Within GGA-PBEsol, Cd1 O1 Se1 Sr1 (space group P63mc) is found to have a mean electron effective mass of 0.18 electron masses.
Al2 S1 Se1 Te1 (space group Cc) was studied in SCAN+rVV10 (remark: doubtful), where its mean electron effective mass equals 0.37 electron masses.